Computed values

With rev-vdW-DF2 on r²SCAN+rVV10 geometries, we obtain for the reaction Si-H + HBr → Si-Br + H2 of one molecule with one Si-H bond in silicon-rich hydrogenated amorphous silicon nitride (SiN:H) with 13% H (modelled as Si52N56H16) (at one 1.49 Å bond picked as typical, with the attacked Si bonded to 2 H and 2 N, and the leaving H to 1 Si) (remark: not checked against measurements; the glass is a bond-switching model) a pre-reactive complex energy relative to the separated reactants (free molecule and empty glass) of 1.05 eV.
With r²SCAN+rVV10, we obtain for the reaction Al-O + CH3OH → Al-OCH3 + H-O of one molecule with one Al-O bond in LaAlO₃ in non-crystalline form (one typical scissile bond of 1.75 Å, first coordination shell of the attacked Al: 4 O, of the leaving O: 2 Al, 2 La at 85°, 121° and 126° from the bond) (remark: not checked against measurements; a learned potential made the glass; other bonds change too; the search is unsure in glasses with a metal) a pre-reactive complex energy relative to the separated reactants (free molecule and empty glass) of 2.31 eV.
With r²SCAN+rVV10, we obtain for the reaction Si-O + CH3OH → Si-OCH3 + H-O of one molecule with one Si-O bond in Si₃₂C₁₆O₄₈H₃₂ supercell representing OSG (SiCOH) with one CH₂ bridge per three oxygen bridges (at one 1.64 Å bond in a bridge with Si–O–Si angle 135°, chosen for an energetically low product, nearest neighbours 3 O and 1 C for the attacked Si and 2 Si for the leaving O) (remark: not checked against measurements; the glass is a bond-switching model) a pre-reactive complex energy relative to the separated reactants (free molecule and empty glass) of -0.48 eV.
Calculations on the reaction Hf-O + NH3 → Hf-NH2 + H-O of one molecule with one Hf-O bond in Hf₂Si₂O₅N₂ in non-crystalline form (one bond chosen for product stability, 1.96 Å long, coordination 6 O at the attacked Hf and 2 Hf at the leaving O, angle at that O 147°) with r²SCAN+rVV10 (remark: not checked against measurements; a learned potential made the glass; other bonds change too; the search is unsure in glasses with a metal) yield a pre-reactive complex energy relative to the separated reactants (free molecule and empty glass) of -1.48 eV.
With rev-vdW-DF2 on r²SCAN+rVV10 geometries, we obtain for the reaction Si-Si + HCl → Si-Cl + H-Si of one molecule with one Si-Si bond in hydrogenated amorphous silicon, with 10% H (modelled as H12Si108) (at one 2.33 Å bond picked for a low transition state, with the attacked Si bonded to 4 Si, and the leaving Si to 4 Si at angles of 89°, 111° and 134° to the bond) (remark: not checked against measurements; a learned potential made the glass; some cells of the glass have a lower form) a pre-reactive complex energy relative to the separated reactants (free molecule and empty glass) of -0.42 eV.
Calculations on the reaction Se-Se + HCl → Se-Cl + H-Se of one molecule with one Se-Se bond in As₂Se₃ in non-crystalline form (single Se–Se bond (2.36 Å) chosen for a low TS energy, attacked Se with 1 Se and 1 As neighbours, leaving Se with 1 Se and 1 As neighbours at an angle of 99° to the bond) with rev-vdW-DF2 on r²SCAN+rVV10 geometries (remark: not checked against measurements; a learned potential made the glass) yield a pre-reactive complex energy relative to the separated reactants (free molecule and empty glass) of 0.18 eV.
With r²SCAN on r²SCAN+rVV10 geometries, we obtain for the reaction W-O + HF → W-F + H-O of one molecule with one W-O bond in WO₃ in non-crystalline form (single typical site: bond length 1.93 Å, W under attack with 6 O neighbors, departing O with 2 W neighbors and a bond angle of 109°) (remark: not checked against measurements; a learned potential made the glass; its cells are open ones, with large voids; the search is unsure in glasses with a metal) a pre-reactive complex energy relative to the separated reactants (free molecule and empty glass) of -0.35 eV.
Calculations on the reaction Si-O + HF → Si-F + H-O of one molecule with one Si-O bond in La₂Si₂O₇ in non-crystalline form (one typical scissile bond of 1.61 Å, first coordination shell of the attacked Si: 4 O, of the leaving O: 1 Si, 3 La at 94°, 96° and 145° from the bond) with r²SCAN+rVV10 (remark: not checked against measurements; a learned potential made the glass; other bonds change too; the search is unsure in glasses with a metal) yield a pre-reactive complex energy relative to the separated reactants (free molecule and empty glass) of -0.64 eV.
With rev-vdW-DF2 on r²SCAN+rVV10 geometries, we obtain for the reaction Zn-O + H2 → Zn-H + H-O of one molecule with one Zn-O bond in amorphous ZnSnO3 (at one 2.07 Å bond picked as typical, with the attacked Zn bonded to 4 O, and the leaving O to 3 Zn and 1 Sn at angles of 80°, 109° and 125° to the bond) (remark: not checked against measurements; a learned potential made the glass; other bonds change too; the search is unsure in glasses with a metal; the energy may include a settling of the glass) a pre-reactive complex energy relative to the separated reactants (free molecule and empty glass) of 0.76 eV.
Calculations on the reaction Si-CH3 + H2S → Si-SH + CH4 of one molecule with one Si-CH3 bond in porous organosilicate glass (SiCOH) with two methyl groups to three Si (modelled as Si27C18O45H54) (at one 1.84 Å bond picked as typical, with the attacked Si bonded to O at 1.62, O at 1.62, O at 1.64 and C at 1.84 Å, and the leaving C to H at 1.09, H at 1.09, H at 1.09 and Si at 1.84 Å at angles of 111°, 111° and 111° to the bond) with PBE0-D3(BJ) on r²SCAN+rVV10 geometries (remark: not checked against measurements; the glass is a bond-switching model) yield a pre-reactive complex energy relative to the separated reactants (free molecule and empty glass) of -0.36 eV.
Calculations on the reaction Se-Se + H2S → Se-SH + H-Se of one molecule with one Se-Se bond in amorphous GeSe2 (at one 2.35 Å bond picked as typical, with the attacked Se bonded to 1 Se and 1 Ge, and the leaving Se to 1 Se and 1 Ge at an angle of 94° to the bond) with rev-vdW-DF2 on r²SCAN+rVV10 geometries (remark: not checked against measurements; a learned potential made the glass) yield a pre-reactive complex energy relative to the separated reactants (free molecule and empty glass) of -0.37 eV.
Calculations on the reaction Ta-N + H2 → Ta-H + H-N of one molecule with one Ta-N bond in amorphous Ta3N5 (at one 2.01 Å bond picked as typical, with the attacked Ta bonded to 6 N, and the leaving N to 4 Ta at angles of 87°, 94° and 152° to the bond) with r²SCAN on r²SCAN+rVV10 geometries (remark: not checked against measurements; a learned potential made the glass; the search is unsure in glasses with a metal) yield a pre-reactive complex energy relative to the separated reactants (free molecule and empty glass) of 0.45 eV.
Calculations on the reaction Ca-O + NH3 → Ca-NH2 + H-O of one molecule with one Ca-O bond in amorphous CaMgSi2O6 (at one 2.38 Å bond picked for a low transition state, with the attacked Ca bonded to 5 O, and the leaving O to 1 Si and 3 Ca at angles of 112°, 118° and 136° to the bond) with PBE0-D3(BJ) on r²SCAN+rVV10 geometries (remark: not checked against measurements; a learned potential made the glass; other bonds change too; the search is unsure in glasses with a metal) yield a pre-reactive complex energy relative to the separated reactants (free molecule and empty glass) of -0.06 eV.
Calculations on the reaction Si-C + H2S → Si-SH + H-C of one molecule with one Si-C bond in H-containing amorphous SiOCN (11 at.% H, simulated as Si₄₀O₄₀N₁₈C₁₀H₁₄) (one typical scissile bond of 1.88 Å, first coordination shell of the attacked Si: 2 O, 1 N, 1 C, of the leaving C: 2 H, 2 Si at 106°, 106° and 129° from the bond) with PBE0-D3(BJ) on r²SCAN+rVV10 geometries (remark: not checked against measurements; the glass is a bond-switching model) yield a pre-reactive complex energy relative to the separated reactants (free molecule and empty glass) of 0.37 eV.
With r²SCAN on r²SCAN+rVV10 geometries, we obtain for the reaction Si-O + H2S → Si-SH + H-O of one molecule with one Si-O bond in amorphous HfSiO4 (at one 1.61 Å bond picked for a low transition state and for a low product, with the attacked Si bonded to 4 O, and the leaving O to 1 Si and 1 Hf at an angle of 137° to the bond) (remark: not checked against measurements; a learned potential made the glass; other bonds change too; the search is unsure in glasses with a metal) a pre-reactive complex energy relative to the separated reactants (free molecule and empty glass) of -0.09 eV.
Calculations on the reaction Si-H + HBr → Si-Br + H2 of one molecule with one Si-H bond in hydrogenated amorphous silicon carbonitride (SiCN:H) with 21% H (modelled as Si46N32C26H28) (at one 1.49 Å bond picked for a low transition state, with the attacked Si bonded to H at 1.49, N at 1.81, C at 1.94 and C at 2.13 Å, and the leaving H to 1 Si) with r²SCAN+rVV10 (remark: not checked against measurements; the glass is a bond-switching model; this glass's gap and easiest reactions may be those of defects) yield a pre-reactive complex energy relative to the separated reactants (free molecule and empty glass) of -0.53 eV.